Simulation summary

Q: What does HSE06 give for a Cᵢ center in monoclinic ZrO₂ (space group P2₁/c) (charge +1, spin 1/2, about C1 symmetry, nucleus: Zr with 7 O at 2.08 to 2.24 Å and 1 C at 2.39 Å, 2.39 Å from the atom with the most spin) (remark: this charge is never the stable one; the isotropic part is numerically unsure by about 3 MHz; the isotropic part lacks core polarization)?
A: The ⁹¹Zr hyperfine interaction tensor eigenvalue closest to zero is 13.7 MHz, the ⁹¹Zr hyperfine interaction tensor eigenvalue of second-largest magnitude is 28.8 MHz and the ⁹¹Zr principal hyperfine coupling constant of largest magnitude is 32.5 MHz.

Q: What does HSE06 give for a La(Hf) center in HfZrO₄ (space group Pc) (polar orthorhombic phase, Hf and Zr in alternate (001) planes, charge +2, spin 3/2, about C1 symmetry, nucleus: Zr with 7 O at 2.03 to 2.28 Å, 7.65 Å from the atom with the most spin) (remark: a lower, rearranged state exists; the defect's images may have set the spin's place; the isotropic part is numerically unsure by about 3 MHz; the isotropic part lacks core polarization)?
A: The ⁹¹Zr hyperfine interaction tensor eigenvalue closest to zero is -2.96 MHz, the ⁹¹Zr hyperfine interaction tensor eigenvalue of second-largest magnitude is -3.02 MHz and the ⁹¹Zr principal hyperfine coupling constant of largest magnitude is -8.51 MHz.